Simulation summary

calcite-type AlBO3 in No. 167 by DFT (r2SCAN) -> mean Bader charge (Al) 2.60 e, mean Bader charge (B) 2.43 e, mean Bader charge (O) -1.68 e